Simulation summary

Task: estimate the transition-state theory on optB88-vdW//r2SCAN+rVV10 result for the reaction Ru(EtCp)2 → C14H17Ru* + H* (by C-H scission; Ru(EtCp)2 = bis(ethylcyclopentadienyl)ruthenium) at a full inhibitor layer of (dimethylamino)trimethylsilane (bound by SiMe3(NMe2) → SiC5H14N* + ½ H2; 2.0 per nm²), less one molecule per cell, on clean tungsten (110) surface (1.48 nm² cell, gas at 10 Pa) (remark: not checked against measurements; other bonds change too; with estimated vibrations).
Answer: log10 of the reverse rate constant in s⁻¹ at 250 °C 3.9 and log10 of the reaction probability at 250 °C 0.0

Task: estimate the r2SCAN+rVV10 result for a tetragonal P4mm KNbO3(001) ferroelectric capacitor with Pd(001) electrodes under short-circuit boundary conditions (17 cation planes thick, ending in KO, fcc Pd strained to fit the film, abrupt single-domain model) (remark: this method missed its lab check; includes any change in the interface's bonding).
Answer: n-type SBH difference between polarization states (away from minus toward the electrode) 0.79 eV, ΔφBn on switching P from pointing toward the electrode to pointing away from it, scaled to the thick-film limit 1.08 eV and screening length λ_eff 0.126 Å

Q: What does scalar-relativistic r2SCAN give for an isolated Pd⁰–Cd⁰ atom pair (lowest electronic state found)?
A: The energy of the HOMO with the atoms 0.8 Å apart is -6.00 eV, the energy of the HOMO with the atoms 0.9 Å apart is -6.39 eV, the energy of the HOMO with the atoms 1 Å apart is -5.61 eV, the energy of the HOMO with the atoms 1.1 Å apart is -5.28 eV, the energy of the HOMO with the atoms 1.2 Å apart is -4.59 eV and the energy of the HOMO with the atoms 1.3 Å apart is -4.29 eV.

Task: estimate the RPBE result for an interface-adjacent O vacancy for o-Hf0.5Zr0.5O2(100) on a-SiO2 (0.3 Å into the orthorhombic Hf0.5Zr0.5O2 from interface 1, total charge 0, reaction: the O vacancy + H2 → 2 H on its cations) (remark: one path at one site in one model; the bonds that change differ from those named; the reactants have a lower arrangement; not checked against measurements).
Answer: Ea,fwd 1.03 eV and reaction energy (negative = exothermic) -0.63 eV

Task: estimate the r2SCAN+rVV10 result for ZB Al0.83Sc0.17N containing 4.17% lutetium (cation basis) (stress-free, one quasi-random Al38Sc8Lu2N48 cell).
Answer: mean net Bader charge of Al 2.49 e, mean net Bader charge of Sc 1.86 e, mean net Bader charge of Lu 1.90 e and mean net Bader charge of N -2.36 e

Q: What does HSE06//r2SCAN+rVV10 give for the reaction N(surface) + 3 HBr(g) → 3 Br(surface) + NH3(g) on initially clean AlN(10-10) with 4.3 nm⁻² of N replaced, each by 3 Br (0.93 nm² cell) (remark: not checked against measurements; a rebuilt layer, which a real surface needn't reach)?
A: The average reaction energy from zero to this coverage is -2.78 eV and the mean reaction energy between 3.2 nm⁻² and this coverage is -1.03 eV.

Q: What does DFT (PBEsol) give for interstitial F (F_i) diffusion in β-Ga2O3 (C2/m, #12) (path: the lowest for long-range travel along one line, charge -1) (remark: not checked against measurements)?
A: The lowest principal value of the elastic dipole difference, saddle point minus orientation-averaged ground state (positive = expansive) is -6.8 eV, the intermediate principal value of the saddle-point elastic dipole tensor relative to the orientation-averaged ground state (positive = expansive) is -0.5 eV and the largest eigenvalue of ΔPij = Pij(saddle) − ⟨Pij(ground state)⟩ averaged over orientations (positive for lattice expansion) is 2.8 eV.

Task: estimate the r2SCAN+rVV10 result for the reaction F* + H2 → H* + HF on F-covered TiN(111) with all sites of the next N plane occupied by F (0.93 nm² cell) (remark: not checked against measurements; the gaseous product is hardly bound there).
Answer: energy of the adsorbed products relative to the separated reactants 1.71 eV

Q: What does DFT-LDA give for wurtzite AlN with Dy on 16.7% of the cation sites (stress-free, one quasi-random Al40Dy8N48 cell)?
A: The static relative permittivity εr normal to c at constant strain is 9.45 and the εzz (static, z ∥ c) at constant strain is 11.65.

Q: What does harmonic transition-state theory on RPBE//rev-vdW-DF2 give for the reaction Ni(CH3N(CH3)CH2C(CH3)O)* → Ni* + CH3N(CH3)CH2C(CH3)O* on Ni-terminated δ-Ni2Si(100) (axes b < a < c) (remark: no saddle, as the path falls straight to the products)?
A: The log10 of the forward rate constant in s⁻¹ at 200 °C is 9.7, the log10 of the forward rate constant in s⁻¹ at 300 °C is 10.2, the log10 of the forward rate constant in s⁻¹ at 400 °C is 10.5 and the log10 of the backward rate constant in site⁻¹ s⁻¹ at 300 °C and unit coverages is 10.6.

Task: estimate the DFT (r2SCAN) result for an O atom (bonded to 1 In and 2 Ga; 3.75 Å from the defect) at an O vacancy holding one H (charge -1; as H on metal; the missing O was bonded to 2 In and 1 Ga; nearest metals Ga at 1.6 Å, In at 2.1 Å, In at 2.7 Å, Ga at 3.5 Å and Ga at 3.6 Å) in amorphous phase of InGaZnO4 (270 K/ps quench) (remark: not checked against measurements; a learned potential made the glass; it may ionize in a larger cell; metals trap two of the electrons, and in HSE06 such forms are almost never as stable as charge +1; without the cell's charged background, about 0.2 eV higher per unit of positive charge; with the core hole its sign may differ).
Answer: initial-state oxygen 1s core-electron binding energy minus its mean value in the film without defects 0.78 eV and initial-state chemical shift of the O 1s XPS binding energy from the same atom's defect-free value -0.14 eV

Q: What does r2SCAN-D4//ωB97X-D3(BJ) give for the gas-phase dissociative ionization e⁻ + HfF4(NHMe2) → HfF3(NHMe2) + F⁺ + 2 e⁻ (remark: not checked against measurements)?
A: The minimum energy thermochemically required for the reaction at 0 K is 24.51 eV.